Computed values

We ran HSE06 on low-density a-InGaZnO4 (5.24 g/cm³) with interstitial H (realization no. 5 of the 168-atom cell) (remark: a learned potential made the glass; the activation energy is too high, to judge by measurements) and found that its long-range migration barrier from the lowest-energy site, charge state +1 is 1.27 eV.